DFT results

r2SCAN gives RuPdAl2 [P4/mmm] a shear sound speed (polycrystalline) of 3.754 km/s and a Debye temperature (elastic) of 521.5 K.